First-principles data

CuAl2 in I4/mcm, interstitial C next to a vacancy of Cu | r2SCAN meta-GGA | ΔV_rel, 192-site supercell: 0.8 Å³ | minimum interatomic distance between the defect atom and Al: 1.93 Å | separation between the C defect and the vacancy center: 2.56 Å
Mo diffusion along the symmetric tilt grain boundary of hcp Ru with boundary plane (11-23) and tilt axis [1-100] | DFT (PBEsol) (remark: the same calculation in r2SCAN missed its lab check; may depend on the cell's width) | molybdenum interstitial or interstitialcy migration barrier in the [11-2-2] direction: 1.51 eV
Se2 W1, primary Se recoil, 2H stacking, CN = 3 (W), 150-atom cell, 0 K, cell parameters from r2SCAN+rVV10, launched about 3° from a bond line but away from the bonded atom, 98° off the nearest bond, 133° to c, miss distance 2.3 Å from the Se atom 3.0 Å in front, one MD trajectory, 10.9 eV PKA | r2SCAN molecular dynamics | recoil atom kinetic energy after 61.47 fs: 2.79 eV | recoil atom kinetic energy after 95.54 fs: 0.59 eV | recoil atom kinetic energy after 140.54 fs: 0.53 eV | recoil atom kinetic energy after 208.04 fs: 0.64 eV | recoil atom kinetic energy after 313.04 fs: 0.17 eV | recoil atom kinetic energy after 463.04 fs: 0.18 eV
pristine GaN(10-10), Al atom (in C2H5Al; bonded to C, and to 2 N and Ga of the surface) of reacted AlEt3 (split into C2H5Al (on Ga and N) and 2 × C2H5 (on Ga)), areal coverage of 1.01 per square nanometer | r2SCAN on r2SCAN+rVV10 geometries (remark: other products may be lower) | ground-state partial charge on Al from Bader analysis: 2.29 e | Bader charge of Al with the core hole (hole charge included): 2.31 e | core-hole-induced increase in the adsorbate's Bader electron count (overestimates CT): 0.50